## CoOsF6 (R-3, #148), Co-site Zn, 1 out of 4
GGA-PBEsol results
remark: doubtful: two programs disagree under PBEsol
ΔE_sub: -1.80 eV

## Nb2V2C3 (R3m, #160), C-site N (site 1 of 3), 1 out of 12
optB88-vdW results
remark: doubtful: it includes the strain energy of another functional's geometry
ΔE_sub: -1.67 eV

## kusachiite (copper bismuth oxide), Bi-site Ni, 1 out of 8
WC results
remark: not the ground state; doubtful: it includes the strain energy of another functional's geometry
ΔE_sub: 1.79 eV

## MgPt3O6 (Cmmm, #65), Mg-site Ca, 1 out of 6
PET-OMat-S+D3(BJ) (machine-learned potential) results
ΔE_sub: -1.01 eV